First-principles data

beta-trisilicon tetranitride, Mg_Si, neutral defect with 2 unpaired electrons
functional: r2SCAN
separation between the magnesium atom and each of its 2 nearest nitrogen atoms: 1.92 angstrom
distance between Mg and its 3rd closest N neighbor: 1.95 angstrom
separation between magnesium and its 4th closest neighboring nitrogen atom: 1.98 angstrom

wurtzite GaN (P63mc), interstitial Mg, charge +2
functional: r2SCAN
separation between the magnesium atom and each of its 3 nearest nitrogen atoms: 2.03 angstrom
k_stretch(Mg–N) for the 3 nearest N atoms: 5.7 eV/Å²
separation between the magnesium atom and each of its 3 nearest gallium atoms: 2.35 angstrom
k_stretch(Mg–Ga) for the 3 nearest Ga atoms: 8.8 eV/Å²
Mg–N distance (4th to 6th nearest N atoms): 2.39 angstrom
k_stretch(Mg–N) for the 4th–6th nearest N: -0.8 eV/Å²